Calculated properties

BaZn2As2 (P-3m1), +1% biaxial strain in the (0001) plane; DFT-HSE06; strong optical absorption onset E$_{onset}$ at 10 μm⁻¹: 1.890 eV; reflectivity R(λ = 589 nm): 40.88 %; index of refraction n for 589 nm light: 4.308; 589 nm extinction coefficient: 0.987; index of refraction n for 193 nm light: 1.355; 193 nm extinction coefficient: 2.383